monoclinic Zr8C3O2 (#12) was studied in r2SCAN, where its modulus of rigidity equals 94 GPa and its Young's modulus equals 239 GPa.
monoclinic lithium dysprosium tungsten oxide (LiDyW2O8) (#13) was studied in r²SCAN+rVV10, where its cell volume per atom equals 12 Å³/atom.
Sc3Pt5 (P-62m) was studied in r2SCAN, where its cell volume per atom equals 18 Å³/atom.
tetragonal Mg-Ni compound Mg4Ni (#125) was studied in r2SCAN, where its cell volume per atom equals 20 Å³/atom.
triclinic manganese germanide (Mn13Ge2) (#2) was studied in r2SCAN, where its calculated band gap equals 0.0 eV.
Heusler AgAuZn2 was studied in r2SCAN, where its incompressibility equals 124 GPa.
The (112) surface plane of tetragonal barium samarium iron sulfide (BaSm2FeS5) (#140) was studied in RPBE, where its RPBE adsorption energy of CO equals -0.52 eV.
trigonal barium cerium iodide (BaCeI6) (#163) was studied in r²SCAN+rVV10, where its modulus of rigidity equals 5 GPa and its Young's modulus equals 13 GPa.
trigonal Ca2Mg(CO3)3 (#165) was studied in DD-RSH-CAM, where its calculated Eg (DD-RSH-CAM) equals 9.96 eV.
trigonal Ba-Pt-Sn compound Ba2PtSn6 (#164) was studied in r²SCAN+rVV10, where its elongation of the Wulff polyhedron equals 1.44, its Wulff shape flatness equals 1, its proportion of the equilibrium particle surface occupied by the dominant facet type equals 39 %, its Wulff-shape surface energy Σγ_hkl A_hkl/ΣA_hkl equals 0.60 J/m^2, its E_f of a 5 nm nanoparticle equals -0.481 eV/atom and its equilibrium crystal shape (ECS) sphericity Ψ equals 0.94.
Within r2SCAN, trigonal barium thorium palladium phosphide (BaThPd2P2) (#164) is found to have a formation energy per atom of -1.3 eV/atom.
Within r2SCAN, trigonal BaSb2O6 (#162) is found to have a mass density of 5.56 g/cm³, a signed distance to the hull of all other phases (positive above) of -155 meV atom⁻¹ and an energy of cohesion of 4.76 eV/atom.